Computed values

| Compound | Symmetry | Theory | Modulus of elasticity in shear [GPa] | Young's modulus (Y) [GPa] |
|---|---|---|---|---|
| GdCuSb₂ (gadolinium copper antimonide) | P4/nmm, no. 129 | r2SCAN+rVV10 | 33 | 87 |
| Sn₄SI₆ | C2/m, no. 12 | r2SCAN+rVV10 | 10 | 26 |
| Hf-V-Ga compound HfVGa | I4/mmm, no. 139 | r2SCAN+rVV10 | 66 | 169 |
| Y2Cu3 | Cmcm | r2SCAN meta-GGA | 18 | 50 |
| Gd-Mg-Sn compound GdMg₂Sn | I4/mmm, no. 139 | r2SCAN meta-GGA | 20 | 53 |
| CoTiO₃ (cobalt metatitanate) | R32, no. 155 | r2SCAN meta-GGA | 44 | 124 |
| K₂Cu(C₂H₃O₂N₃)₂·4H₂O | P2₁/c, no. 14 | r2SCAN meta-GGA | 8 | 21 |
| LaCo₂Ge₂ (lanthanum cobalt germanide) | I4/mmm, no. 139 | r2SCAN meta-GGA | 65 | 161 |